DFT results

Crystal, Theory, E_form [eV atom⁻¹]
O3-LiVO2, BLYP, -2.4